According to r²SCAN, Pt2RuHo3 [P4/mmm, #123] has a ΔEf of -1.07 eV atom⁻¹.